DFT results

RPBE + defect scattering theory run on Nb (Im-3m), Mg on Nb's site finished: dilute-limit defect resistivity per at.% = 4.47 μΩ cm per at.%